First-principles data

compound, space group, method, remark, mixing energy relative to Cd2Hg8S8TeSe and Cd2Mg8S8TeSe in the Pm structure [meV per atom]
Cd2Mg5Hg3S8TeSe, Pm, r2SCANh, doubtful: it includes the strain energy of another functional's geometry, 7.141